Computed values

When Au4Cu (I4/mmm) is calculated with r2SCAN+D4+SOC, the density of electronic states g(E) within roughly 0.2 eV on either side of the Fermi level is 0.296 states/eV per atom.